clean rhodium (111) versus OH-terminated amorphous SiO$_2$ (4.1 OH/nm²), initial uptake of MoOCl4 with no inhibitor, precursor partial pressure 10 Pa by transition-state theory on optB88-vdW//r2SCAN+rVV10 (no better than guessing on published processes) (remark: r2SCAN+rVV10 missed its lab check on sticking probabilities; first steps on ideal surfaces, not a film's selectivity; one patch of a glass that a learned potential made; the slab has a lower form; this approach missed its lab check on selectivity; uptake on Rh(111) may be too high) => base-10 logarithm of the uptake rate on Rh(111) relative to SiO$_2$ at 250 °C 1.1, base-10 logarithm of the uptake rate on Rh(111) relative to SiO$_2$ at 400 °C 1.9, base-10 logarithm of the uptake rate on Rh(111) relative to SiO$_2$ at 550 °C 2.4